First-principles data

monoclinic HfO2 [P21/c], Zr on Hf's site next to interstitial O, charge -1, spin 1/2, about C1 symmetry, nucleus: Hf with 8 O at 2.06 to 2.31 Å, 2.1 Å from the atom with the most spin
functional: HSE06
remark: this charge is never the stable one; the isotropic part lacks core polarization
¹⁷⁷Hf principal hyperfine coupling constant (smallest in magnitude): -25.8 MHz
principal component of A(¹⁷⁷Hf) with the second-largest magnitude: -26.3 MHz
¹⁷⁷Hf A-tensor eigenvalue of largest magnitude: -27.8 MHz